* interstitial O at the coincidence interface of Si-terminated CoSi2(111) with N-terminated wurtzite AlN(000-1), most stable interstitial site that displaces no host atom, one solute atom per 1.10 nm², matched at 9:13 surface cells, rotated by 13.9°, AlN strained by 0.7% and 0.7%: DFT-r2SCAN (remark: not checked against measurements; an idealized interface, with no sites tried inside the AlN; a lower, rearranged form isn't counted; may not be fully relaxed) segregation energy relative to an interstitial site in bulk CoSi2 (negative = favourable) -2.17 eV